First-principles data

[hybrid DFT (HSE06)] alpha-OSn [P4/nmm, no. 129], V_O center, net magnetization 1 μB (q = +1), 0 μB (q = 0) (remark: one charge is never the lowest (negative U); from an extrapolated curve; such values missed their lab check): E_rel (q = +1, from the q = 0 geometry) = 0.45 eV, Huang-Rhys parameter for charge state +1, from the relaxed geometry of charge state 0 = 22
[hybrid DFT (HSE06)] m-O2Zr, Tc_Zr center, net magnetization 2 μB (q = -3), 1 μB (q = -4), metastable geometry for q = -4 (remark: one charge is never the lowest (negative U); the spin is unsure; one charge would lose its carrier to a band; such values missed their lab check): E_rel (q = -3, from the q = -4 geometry) = 1.33 eV, Huang-Rhys parameter for charge state -3, from the relaxed geometry of charge state -4 = 43, effective phonon frequency ħΩ for charge state -3 in the -3/-4 configuration coordinate diagram = 27 meV, effective phonon frequency ħΩ for charge state -4 in the -3/-4 configuration coordinate diagram = 27 meV